DFT results

Within r2SCAN+rVV10, polar o-phase HfO2 (Pca2_1) doped with Ca on 3.12% of cation sites, with 1.56% of the O sites vacant for charge compensation and a further 1.56% vacant uncompensated (at zero stress, single quasirandom Hf31CaO62 supercell without domain walls, tensor axes: 1 long axis, 3 along P (P = 0 in fluorite)) (remark: not checked against measurements) is found to have a piezoelectric modulus d33 of -2.4 pm/V, a piezoelectric modulus d31 of -1.7 pm/V, a piezoelectric modulus d32 of -2.0 pm/V, a piezoelectric modulus d15 of -2.0 pm/V, a piezoelectric modulus d24 of 6.8 pm/V and a d33,f piezo coefficient of a clamped thin film (c-axis direction) of -3.57 pm/V.
polar orthorhombic (Pca21) Hf0.5Zr0.5O2 with Si on 6.25% of the cation sites and Ce on 6.25% of the cation sites (at zero stress, single quasirandom Hf14Zr14Si2Ce2O64 supercell without domain walls, tensor axes: 1 long axis, 3 along P (P = 0 in fluorite)) was studied in r2SCAN+rVV10 (remark: not checked against measurements), where its piezoelectric modulus d33 equals -4.5 pm/V, its piezoelectric modulus d31 equals -2.4 pm/V, its piezoelectric modulus d32 equals -4.1 pm/V, its piezoelectric modulus d15 equals -3.7 pm/V, its piezoelectric modulus d24 equals 10.9 pm/V and its d33,f piezo coefficient of a clamped thin film (c-axis direction) equals -6.55 pm/V.
Within r2SCAN meta-GGA, wurtzite-type ZnO containing Ce at 2.08% of cation sites and charge-balancing cation vacancies at 2.08% of cation sites (cell and ions relaxed to zero stress, one Zn46CeO48 SQS cell, single ferroelectric domain) (remark: the same calculation in r2SCAN+rVV10 missed its lab check) is found to have a piezoelectric modulus d33 of 11.5 pm/V, a piezoelectric modulus d31 of -5.5 pm/V, a piezoelectric modulus d15 of -11.0 pm/V and a d33,f piezo coefficient of a clamped thin film (c-axis direction) of 6.23 pm/V.
wurtzite GaN alloyed with Ca and Ge at 4.17% and 4.17% of the cation sites, respectively (cell and ions relaxed to zero stress, one Ga44Ca2Ge2N48 SQS cell, single ferroelectric domain) was studied in DFT-LDA (remark: the same calculation in r2SCAN+rVV10 missed its lab check), where its piezoelectric modulus d33 equals 3.2 pm/V, its piezoelectric modulus d31 equals -1.7 pm/V, its piezoelectric modulus d15 equals -3.8 pm/V and its d33,f piezo coefficient of a clamped thin film (c-axis direction) equals 2.24 pm/V.
Within GGA-PBEsol, polar orthorhombic (Pca21) HfO2 with La on 9.38% of the cation sites and V on 9.38% of the cation sites (at zero stress, single quasirandom Hf26La3V3O64 supercell without domain walls, tensor axes: 1 long axis, 3 along P (P = 0 in fluorite)) (remark: not checked against measurements; the polar phase is strongly distorted) is found to have a piezoelectric modulus d33 of -6.5 pm/V, a piezoelectric modulus d31 of -48.2 pm/V, a piezoelectric modulus d32 of -3.7 pm/V, a piezoelectric modulus d15 of -34.6 pm/V, a piezoelectric modulus d24 of 11.9 pm/V and a d33,f piezo coefficient of a clamped thin film (c-axis direction) of -10.27 pm/V.
polar orthorhombic (Pca21) ZrO2 with Ba on 3.12% of the cation sites and Mo on 3.12% of the cation sites (at zero stress, single quasirandom Zr30BaMoO64 supercell without domain walls, tensor axes: 1 long axis, 3 along P (P = 0 in fluorite)) was studied in DFT-LDA (remark: not checked against measurements; uncertain, as one strain is very soft), where its piezoelectric modulus d33 equals -4.8 pm/V, its piezoelectric modulus d31 equals -3.3 pm/V, its piezoelectric modulus d32 equals -1.8 pm/V, its piezoelectric modulus d15 equals -2.4 pm/V and its piezoelectric modulus d24 equals 11.4 pm/V.
Within HSE06 hybrid DFT, wurtzite ZnO with 8.33% Co on the cation sublattice (cell and ions relaxed to zero stress, one Zn44Co4O48 SQS cell, single ferroelectric domain) (remark: the same calculation in r2SCAN+rVV10 missed its lab check) is found to have a piezoelectric modulus d33 of 9.9 pm/V, a piezoelectric modulus d31 of -4.8 pm/V, a piezoelectric modulus d15 of -10.1 pm/V and a d33,f piezo coefficient of a clamped thin film (c-axis direction) of 5.24 pm/V.
polar orthorhombic (Pca21) ZrO2 with Eu on 6.25% of the cation sites and compensating vacancies on 1.56% of the O sites (stress-free, one quasi-random Zr30Eu2O63 cell, single domain, axis 1 the long one and 3 along the polarization as counted from fluorite) was studied in r2SCAN meta-GGA (remark: not checked against measurements), where its piezoelectric modulus d33 equals -1.1 pm/V, its piezoelectric modulus d31 equals -1.2 pm/V, its piezoelectric modulus d32 equals -3.6 pm/V, its piezoelectric modulus d15 equals -1.1 pm/V, its piezoelectric modulus d24 equals 11.7 pm/V and its d33,f piezo coefficient of a clamped thin film (c-axis direction) equals -2.64 pm/V.
Within r2SCAN meta-GGA, wurtzite GaN alloyed with Be and Zr at 25% and 25% of the cation sites, respectively (cell and ions relaxed to zero stress, one Ga24Be12Zr12N48 SQS cell, single ferroelectric domain) (remark: the same calculation in r2SCAN+rVV10 missed its lab check) is found to have a piezoelectric modulus d33 of 9.9 pm/V, a piezoelectric modulus d31 of -3.5 pm/V, a piezoelectric modulus d15 of -0.5 pm/V and a d33,f piezo coefficient of a clamped thin film (c-axis direction) of 6.84 pm/V.
polar Pca2₁ ZrO2 with anion-site C at 1.56% and charge-compensating O vacancies at 1.56% of the O sites (fully relaxed (zero stress), Zr32CO62 supercell, single ferroelectric domain, Voigt axes 1 ∥ long lattice vector and 3 ∥ P counted from fluorite) was studied in GGA-PBEsol (remark: not checked against measurements), where its piezoelectric modulus d33 equals -1.5 pm/V, its piezoelectric modulus d31 equals -1.6 pm/V, its piezoelectric modulus d32 equals -2.7 pm/V, its piezoelectric modulus d15 equals -1.7 pm/V, its piezoelectric modulus d24 equals 12.9 pm/V and its d33,f piezo coefficient of a clamped thin film (c-axis direction) equals -2.93 pm/V.
Within GGA-PBEsol, La- and H-doped o-HfO2 (Pca2₁), La on 3.12% of cation sites and H on 1.56% of anion sites (at zero stress, single quasirandom Hf31LaO63H supercell without domain walls, tensor axes: 1 long axis, 3 along P (P = 0 in fluorite)) (remark: not checked against measurements) is found to have a piezoelectric modulus d33 of -2.1 pm/V, a piezoelectric modulus d31 of -2.8 pm/V, a piezoelectric modulus d32 of -1.8 pm/V, a piezoelectric modulus d15 of -2.7 pm/V, a piezoelectric modulus d24 of 7.1 pm/V and a d33,f piezo coefficient of a clamped thin film (c-axis direction) of -3.61 pm/V.
Within HSE06 hybrid DFT, polar orthorhombic (Pca21) ZrO2 with Ge on 3.12% of the cation sites and Ce on 3.12% of the cation sites (at zero stress, single quasirandom Zr30GeCeO64 supercell without domain walls, tensor axes: 1 long axis, 3 along P (P = 0 in fluorite)) (remark: not checked against measurements) is found to have a piezoelectric modulus d33 of -1.8 pm/V, a piezoelectric modulus d31 of -5.7 pm/V, a piezoelectric modulus d32 of -2.4 pm/V, a piezoelectric modulus d15 of -5.2 pm/V, a piezoelectric modulus d24 of 9.8 pm/V and a d33,f piezo coefficient of a clamped thin film (c-axis direction) of -3.85 pm/V.
Within r2SCAN meta-GGA, polar orthorhombic (Pca21) HfO2 with Sc on 6.25% of the cation sites and P on 6.25% of the cation sites (at zero stress, single quasirandom Hf28Sc2P2O64 supercell without domain walls, tensor axes: 1 long axis, 3 along P (P = 0 in fluorite)) (remark: not checked against measurements; uncertain, as one strain is very soft) is found to have a piezoelectric modulus d33 of -1.6 pm/V, a piezoelectric modulus d31 of -5.8 pm/V, a piezoelectric modulus d32 of -2.8 pm/V, a piezoelectric modulus d15 of -12.0 pm/V and a piezoelectric modulus d24 of 8.7 pm/V.
Within DFT-LDA, HfO2 (polar orthorhombic, Pca2_1) co-doped with Al on 3.12% and Y on 3.12% of cation sites, with charge-compensating vacancies on 1.56% of the O sublattice (at zero stress, single quasirandom Hf30AlYO63 supercell without domain walls, tensor axes: 1 long axis, 3 along P (P = 0 in fluorite)) (remark: not checked against measurements) is found to have a piezoelectric modulus d33 of -2.5 pm/V, a piezoelectric modulus d31 of -2.0 pm/V, a piezoelectric modulus d32 of -1.8 pm/V, a piezoelectric modulus d15 of -1.6 pm/V, a piezoelectric modulus d24 of 8.7 pm/V and a d33,f piezo coefficient of a clamped thin film (c-axis direction) of -3.77 pm/V.
Within r2SCAN meta-GGA, wurtzite GaN alloyed with Zn and Ge at 12.5% and 12.5% of the cation sites, respectively (cell and ions relaxed to zero stress, one Ga36Zn6Ge6N48 SQS cell, single ferroelectric domain) (remark: the same calculation in r2SCAN+rVV10 missed its lab check) is found to have a piezoelectric modulus d33 of 2.4 pm/V, a piezoelectric modulus d31 of -1.3 pm/V, a piezoelectric modulus d15 of -3.0 pm/V and a d33,f piezo coefficient of a clamped thin film (c-axis direction) of 1.74 pm/V.
polar orthorhombic (Pca21) Hf0.75Zr0.25O2 with Mg on 3.12% of the cation sites and compensating vacancies on 1.56% of the O sites (stress-free, one quasi-random Hf23Zr8MgO63 cell, single domain, axis 1 the long one and 3 along the polarization as counted from fluorite) was studied in DFT-LDA (remark: not checked against measurements), where its piezoelectric modulus d33 equals -2.4 pm/V, its piezoelectric modulus d31 equals -0.9 pm/V, its piezoelectric modulus d32 equals -2.3 pm/V, its piezoelectric modulus d15 equals -1.6 pm/V, its piezoelectric modulus d24 equals 8.2 pm/V and its d33,f piezo coefficient of a clamped thin film (c-axis direction) equals -3.53 pm/V.
Within DFT-LDA, wurtzite GaN alloyed with Be and Ge at 25% and 25% of the cation sites, respectively (cell and ions relaxed to zero stress, one Ga24Be12Ge12N48 SQS cell, single ferroelectric domain) (remark: the same calculation in r2SCAN+rVV10 missed its lab check) is found to have a piezoelectric modulus d33 of 1.9 pm/V, a piezoelectric modulus d31 of -1.0 pm/V, a piezoelectric modulus d15 of -2.1 pm/V and a d33,f piezo coefficient of a clamped thin film (c-axis direction) of 1.49 pm/V.
wurtzite Al0.67Sc0.33N alloyed with Ca and Ti at 8.33% and 8.33% of the cation sites, respectively (cell and ions relaxed to zero stress, one Al24Sc16Ti4Ca4N48 SQS cell, single ferroelectric domain) was studied in r2SCAN+rVV10 (remark: this method missed its lab check; uncertain, as one strain is very soft; functionals disagree widely), where its piezoelectric modulus d33 equals 41.8 pm/V.
Within r2SCAN meta-GGA, polar orthorhombic (Pca21) HfO2 with Y on 6.25% of the cation sites and P on 6.25% of the cation sites (at zero stress, single quasirandom Hf28Y2P2O64 supercell without domain walls, tensor axes: 1 long axis, 3 along P (P = 0 in fluorite)) (remark: not checked against measurements) is found to have a piezoelectric modulus d33 of -2.7 pm/V, a piezoelectric modulus d31 of -2.6 pm/V, a piezoelectric modulus d32 of -2.9 pm/V, a piezoelectric modulus d15 of -0.8 pm/V, a piezoelectric modulus d24 of 4.2 pm/V and a d33,f piezo coefficient of a clamped thin film (c-axis direction) of -4.51 pm/V.
polar o-phase HfO2 (Pca2_1) doped with Sr on 3.12% of cation sites, with 1.56% of the O sites vacant for charge compensation and a further 1.56% vacant uncompensated (at zero stress, single quasirandom Hf31SrO62 supercell without domain walls, tensor axes: 1 long axis, 3 along P (P = 0 in fluorite)) was studied in r2SCAN+rVV10 (remark: not checked against measurements), where its piezoelectric modulus d33 equals -2.5 pm/V, its piezoelectric modulus d31 equals -1.9 pm/V, its piezoelectric modulus d32 equals -2.2 pm/V, its piezoelectric modulus d15 equals -2.2 pm/V, its piezoelectric modulus d24 equals 6.3 pm/V and its d33,f piezo coefficient of a clamped thin film (c-axis direction) equals -3.86 pm/V.